Calculated properties

## Sn2Hf2S5O3 (space group #8)
SevenNet-l3i5 (machine-learned potential) results
remark: doubtful: the cell and its end members may not have kept one structure
formation energy referenced to the P-421m phases of HfSnO4 and HfSnS4: 94.33 meV per atom

## SnHfS3O (space group #8)
SevenNet-l3i5 (machine-learned potential) results
remark: doubtful: the cell and its end members may not have kept one structure
formation energy referenced to the P-421m phases of HfSnO4 and HfSnS4: 50.66 meV per atom